First-principles data

At the r²SCAN, for the best-conducting or the mean polarisation level, VCu (P21/m) (remark: above a zero of ε1 at 1.29 eV that is too damped to count) shows a lowest plasmon energy ħω_p (highest-conductivity or averaged polarization) of 14.23 eV.